HSE06 hybrid DFT gives a carbon–gold defect pair (C_Si–Au_Si) in diamond cubic Si in Fd-3m (charge 0, spin 1/2, about Cs symmetry, nucleus: Si with 4 Si at 2.35 to 2.38 Å, 5.86 Å from the atom with the most spin, mean of 2 alike) (remark: the isotropic part lacks core polarization) an isotropic ²⁹Si hyperfine coupling a of -19.9 MHz and an axial ²⁹Si hyperfine coupling b (A∥ = a + 2b) of -4.08 MHz.